ordered Hf$_{0.25}$Zr$_{0.5}$Ti$_{0.25}$N (No. 123), spin-orbit: if heavy by Eliashberg theory (on r²SCAN's linear response, with PBEsol's spin-orbit correction) → clean-limit coherence length (r2SCAN, with any SOC correction) 28 nm, spread of the SC gap Δ(k) over the FS (r2SCAN, incl. any SOC correction) 51 %, λ⟨ω²⟩ (r2SCAN, with any SOC correction) 1155 meV²
Ge$_{2}$Te$_{3}$ (No. 162), spin-orbit: if heavy by Eliashberg theory (on r²SCAN's linear response, with PBEsol's spin-orbit correction) → clean-limit coherence length (r2SCAN, with any SOC correction) 193 nm, λ⟨ω²⟩ (r2SCAN, with any SOC correction) 80 meV²
VReB$_{2}$ (No. 38), spin-orbit: if heavy by Eliashberg theory (on r²SCAN's linear response, with PBEsol's spin-orbit correction) → clean-limit coherence length (r2SCAN, with any SOC correction) 108 nm, spread of the SC gap Δ(k) over the FS (r2SCAN, incl. any SOC correction) 68 %, λ⟨ω²⟩ (r2SCAN, with any SOC correction) 873 meV²
CaTaN$_{2}$ (No. 166), spin-orbit: if heavy by Eliashberg theory (on r²SCAN's linear response, with PBEsol's spin-orbit correction) → clean-limit coherence length (r2SCAN, with any SOC correction) 21 nm, spread of the SC gap Δ(k) over the FS (r2SCAN, incl. any SOC correction) 26 %, λ⟨ω²⟩ (r2SCAN, with any SOC correction) 1308 meV²
Ta$_{7}$W (No. 229), spin-orbit: if heavy by Eliashberg theory (on r²SCAN's linear response, with PBEsol's spin-orbit correction) → clean-limit coherence length (r2SCAN, with any SOC correction) 74 nm, spread of the SC gap Δ(k) over the FS (r2SCAN, incl. any SOC correction) 31 %, λ⟨ω²⟩ (r2SCAN, with any SOC correction) 177 meV²
V$_{3}$W (No. 166), spin-orbit: if heavy by Eliashberg theory (on r²SCAN's linear response, with PBEsol's spin-orbit correction) → clean-limit coherence length (r2SCAN, with any SOC correction) 28 nm, spread of the SC gap Δ(k) over the FS (r2SCAN, incl. any SOC correction) 23 %, λ⟨ω²⟩ (r2SCAN, with any SOC correction) 486 meV²
Ge4Te5 (P-3m1), spin-orbit: if heavy by Eliashberg theory (on r²SCAN's linear response, with PBEsol's spin-orbit correction) → clean-limit coherence length (r2SCAN, with any SOC correction) 69 nm, spread of the SC gap Δ(k) over the FS (r2SCAN, incl. any SOC correction) 32 %, λ⟨ω²⟩ (r2SCAN, with any SOC correction) 85 meV²
Ti2WC3 (P-3m1), spin-orbit: if heavy by Eliashberg theory (on r²SCAN's linear response, with PBEsol's spin-orbit correction) → clean-limit coherence length (r2SCAN, with any SOC correction) 36 nm, spread of the SC gap Δ(k) over the FS (r2SCAN, incl. any SOC correction) 60 %, λ⟨ω²⟩ (r2SCAN, with any SOC correction) 1191 meV²